Simulation summary

[HSE06] germanium dangling bond with two Ge neighbors and one O neighbor, near the interface between Ge(001) and GeO₂, 0.8 Å from interface 1 on the Ge side (remark: one site in one model; this method failed its lab check on Si and SiC): charge transition level above the Ge VBM for 0 → -1, at the fixed geometry of the initial charge state = 0.71 eV, structural relaxation energy after vertical charging, q = 0 to q = -1 = 0.46 eV, ΔQ between the relaxed geometries of charge states 0 and -1 = 5.9 amu^½ Å
[RPBE] ZrB₂ (P6/mmm), AlB₂ structure, sheared on the (0001) plane in the [1-100] direction, all other stresses zero: τ_true(γ = 21%) = 37.2 GPa
[rev-vdW-DF2] Cp adsorbed on Si/Ti-terminated C54-TiSi2(131) (axes a < b < c) (remark: this method missed its lab check): formation energy with CH₄(g) and H₂(g) as reference states = 3.81 eV
[ωB97M-V//ωB97X-D3(BJ)] gas-phase dissociative ionization e⁻ + TeH(vinyl) → Te(vinyl) + H⁺ + 2 e⁻ (remark: not checked against measurements): thermochemical onset at 0 K = 16.08 eV
[HISS] V_O in a-In-Ga-Zn-O (In:Ga:Zn = 10:1:1), N = 177 atoms, sample 6, E_F − E_CBM = 0, with respect to ½O₂ (remark: a learned potential made the glass; not checked against measurements; corrected for the glass's own relaxation): ΔE_f of the most stable configuration among the sites, q = +2 = 1.86 eV, ΔE_f of the most stable configuration among the sites, q = 0 = 2.32 eV
[r²SCAN] ZnO (P6₃mc), wurtzite, uniaxial tension along [10-10], all other stress components relaxed: length of the most stretched Zn–O bond at 0% tensile strain = 1.973 Å, length of the most stretched Zn–O bond at 1% tensile strain = 1.975 Å, length of the most stretched Zn–O bond at 2.5% tensile strain = 1.978 Å, length of the most stretched Zn–O bond at 5% tensile strain = 1.985 Å, length of the most stretched Zn–O bond at 7.5% tensile strain = 1.995 Å, length of the most stretched Zn–O bond at 10% tensile strain = 2.007 Å
[HSE06] Si, Ga–Al defect pair (Ga_Si–Al_Si), minimum-energy configuration at every charge state (remark: the pair may not be bound): defect relaxation volume in charge state -2 at E_F = E_VBM = 8.5 Å^3, relaxation volume ΔV_rel of the -2 charge state, Fermi energy at the conduction band edge = 14.2 Å^3, biaxial strain coefficient of the formation energy ((001) plane, tensile strain positive) in charge state -2, Fermi energy at the valence-band maximum = -66 meV/%, strain derivative of the defect formation energy for uniaxial stress along [110] (tensile strain positive), charge state -2, E_F at the VBM, minimum over defect orientations = -31 meV/%, formation energy change per unit tensile strain under [110] uniaxial stress, highest value over orientations, q = -2, E_F at the valence band maximum = -30 meV/%
[LAK] Ca₂MgPt₂ (Immm) (remark: not checked against measurements): specific Sharvin conductance, (001) plane = 0.384 ×10¹⁵ S/m², specific Sharvin conductance, (100) plane = 0.522 ×10¹⁵ S/m², specific Sharvin conductance, (010) plane = 0.553 ×10¹⁵ S/m², specific Sharvin conductance, (110) plane = 0.546 ×10¹⁵ S/m², specific Sharvin conductance, (101) plane = 0.526 ×10¹⁵ S/m², specific Sharvin conductance, (011) plane = 0.521 ×10¹⁵ S/m²
[ωB97M(2)//PBE0-D3(BJ)] gas-phase reaction PMe2(SiMe3) → PMe2 + SiMe3: bond dissociation enthalpy at 298 K = 303.7 kJ mol⁻¹
[PBE0-D3(BJ)] gas-phase reaction Sn(iBu)4 → SnH(iBu)3 + Me2C=CH2 (remark: not checked against measurements): reaction enthalpy change, ΔH_rxn (298 K) = 99.9 kJ mol⁻¹, entropy of reaction, ΔS_rxn (T = 298 K, P = 1 bar) = 184 J/(mol K)
[ωB97M-V//ωB97X-D3(BJ)] protonolysis reaction SnCl₄(g) + N₂H₄(g) → Sn(NH₂NH)Cl₃(g) + HCl(g): Eckart tunnelling correction κ for the highest-energy TS at 100 °C = 1, Eckart tunnelling correction κ for the highest-energy TS at 200 °C = 1, Eckart tunnelling correction κ for the highest-energy TS at 300 °C = 1, Eckart tunnelling correction κ for the highest-energy TS at 400 °C = 1
[r²SCAN] Pt (Fm-3m), under (111)[-1-12] shear, all other stress components relaxed (remark: a lower, probably false magnetic state was set aside; past the first instability in r2SCAN): strain normal to the shear plane at 7% shear strain = 1.9 %, strain normal to the shear plane at 10.5% shear strain = 3.5 %, strain normal to the shear plane at 12.2% shear strain = 4.3 %, strain normal to the shear plane at 14% shear strain = 5.1 %, strain normal to the shear plane at 15.8% shear strain = 5.9 %, strain normal to the shear plane at 17.5% shear strain = 6.7 %
[r²SCAN] antipolar orthorhombic (Pbca) ZrO2 with Y on 12.5% of the cation sites and Nb on 12.5% of the cation sites, stress-free, one quasi-random Zr24Y4Nb4O64 cell (remark: not checked against measurements): relative energy with respect to the ferroelectric Pca2_1 phase = -5.2 meV per formula unit
[HSE06-D3(BJ) on r²SCAN+rVV10 geometries] antiparallel bilayer of BN in Ab Cb stacking, atomic planes listed from the bottom, A/B/C for anions and a/b/c for cations (remark: not checked against measurements; sensitive to the layer spacing, which this method didn't relax): energy relative to Ab Ba stacking = 5.87 meV per unit cell
[scalar-relativistic PBE0] isolated system of one neutral iron atom and one neutral cadmium atom, lowest electronic state obtained, classical binary collision, repulsive part of the potential only, energy in the centre-of-mass frame (remark: not checked against measurements): σ_m at 100 eV = 4.32 Å², σ_m at 300 eV = 2.62 Å², σ_m at 1000 eV = 1.41 Å², σ_m at 3000 eV = 0.763 Å²
[r²SCAN + Boltzmann transport with a constant mean free path] Lu₃Ni₂Ge₃ (Cmcm), crystal structure from r²SCAN, cell edges a, b, c in order of increasing length (remark: this method missed its lab check; so anisotropic that a polycrystal's value can lie far from the mean): 1/(e·abs(mean R_H)) at 295 K = 1.25 ×10²² cm⁻³, μ_Hall/ℓ (T = 295 K, MFP ℓ in nm) = 1.72 cm²/(V s)
[scalar-relativistic r²SCAN] isolated system of one neutral manganese atom and one neutral copper atom, lowest state found, φ defined by V(r) = (Z_1Z_2e²/4πε_0r)φ(r) (remark: not checked against measurements): interatomic screening function at 0.25 Å separation = 0.187, interatomic screening function at 0.3 Å separation = 0.145, interatomic screening function at 0.35 Å separation = 0.115, interatomic screening function at 0.4 Å separation = 0.0932, interatomic screening function at 0.45 Å separation = 0.0721, interatomic screening function at 0.5 Å separation = 0.0560
[PBEsol] Al₃Sc (Pm-3m), H atoms randomly occupying interstitial sites, c = 2.9/100 per lattice site, initialized at the position found in a DFT site search (remark: the interstitials may not be on their most stable site): ρ = 3.08 g/cm³, ΔV/V_0 vs. the defect-free crystal with equal site count (uncertainty ≥ 0.5 percentage points) = 0.1 %
[PBEsol] the hcp Ru(0001) / B20 PtAl(001) junction, listed from the bottom up, matched at 15:4 surface cells, strained by up to 1%, each crystal's close-packed rows turned from the last one's by 7° (remark: the same calculation in r2SCAN missed its lab check; an idealized interface): work of adhesion between lower Ru and upper PtAl = 3.24 J m-2
[PBEsol] Cu (Fm-3m), Ag impurity on the (111) surface, substitutional Ag on an edge Cu site of the {100}-microfaceted (A) step of unreconstructed (557), terrace width 12.4 Å, Ag spacing 7.6 Å along the step: z − z(unrelaxed step edge) = 0.09 Å, Δx from the unrelaxed step edge (+x towards the lower terrace) = 0.06 Å, shortest Ag-Cu interatomic distance = 2.59 Å
[ωB97X-D3(BJ)] the reactant complex of the gas-phase protolysis TiCl4 + (CH3)3CNH2 → Ti((CH3)3CNH)Cl3 + HCl, singlet: H–Cl distance (bond formed in the reaction) = 2.60 Å, Mayer bond order (MBO) of the H–Cl bond created during the reaction = 0.02
[r²SCAN+rVV10] bare Mo(110), reaction SiMe2(nOct)(NMe2) → SiMe2(nOct)* + NMe2* (SiMe2(nOct)(NMe2) = (dimethylamino)dimethyl(octyl)silane), 1.54 nm² cell (remark: not checked against measurements): reaction energy before product desorption, relative to the separated reactants, with the surface annealed = -2.70 eV
[PBEsol ΔSCF on r²SCAN geometries] zinc-blende GaAs (F-43m), O on As's site next to interstitial H, charge 0, atom: O with 3 Ga at 1.99 Å, part of the defect (remark: such values missed their lab check; one k-point can split like atoms by about 0.3 eV; less sure, as charge may have moved towards the hole): O 1s XPS chemical shift vs. O on the As site (q = +1) = -0.41 eV
[rev-vdW-DF2] H₂* + Br* → HBr* + H* on the silicon-terminated (112) surface of tetragonal WSi₂: H–H distance at the transition state (breaking bond) = 1.02 Å, H-Br bond length in the transition state (forming bond) = 1.71 Å, ν‡ (magnitude of the imaginary frequency, fixed slab) = 322 1/cm, q_ads(TS), net Bader charge = -0.57 e, zero-point vibrational energy correction to the forward reaction barrier = 0.00 eV